{"compound": "CSiO4", "space_group": "P21", "system": "Ga_C center, 1 in 4", "method": "LDA", "remark": "doubtful: it includes the strain energy of another functional's geometry", "substitution energy [eV]": -0.33}
{"compound": "ordered Sc0.125In0.375Ga0.5N", "space_group": "Pm", "method": "HSE06", "theoretical widest gap near the Fermi level [eV]": 1.807, "theoretical gap between filled and empty levels [eV]": 1.807}
{"compound": "Al2MoO6", "space_group": "P42/mnm", "system": "(001) surface, 12.9 Å film", "method": "WC", "ionization potential [eV]": 5.09}
{"compound": "NiPd3SiGe3", "space_group": "Pm", "method": "PBEsol", "density of states within about 0.4 eV of the Fermi level [states/eV per atom]": 0.304, "energy of mixing from Pd3NiGe4 and Pd3NiSi4 in the Pm structure [meV/atom]": 3.028}
{"compound": "ZnBeSe2", "space_group": "Pmn21", "system": "(110) surface, 10.2 Å film", "method": "HSE06", "surface energy [J/m²]": 0.87}
{"compound": "Co8Pt", "space_group": "I4/mmm", "method": "PBEsol+DMFT", "theoretical band gap [eV]": 0.00}
{"compound": "Nb4N5", "space_group": "I4/m", "system": "B_N center (4-fold site), 1 in 20", "method": "r2SCAN+D3(BJ)", "density of states within about 0.4 eV of the Fermi level [states/eV per atom]": 0.211}
{"compound": "BaCuO4", "space_group": "P-1", "method": "EV93", "remark": "doubtful", "hole mass (harmonic mean over directions) [m_e]": 2.920}
{"compound": "AgLa2Si", "space_group": "P21/m", "method": "HSE06", "density of states within about 0.4 eV of the Fermi level [states/eV per atom]": 0.755}
{"compound": "TaWMo4", "space_group": "Cmmm", "method": "PBEsol", "elastic Debye temperature [K]": 409.5}
{"compound": "V2TiHf2Se10", "space_group": "P-3m1", "system": "neutral Li_i center, 45-atom cell, from the pure elements", "method": "rVV10", "formation energy [eV]": -1.67}
{"compound": "HfGeO4", "space_group": "I41/amd", "method": "OFR2", "mean electron effective mass [electron masses]": 0.45}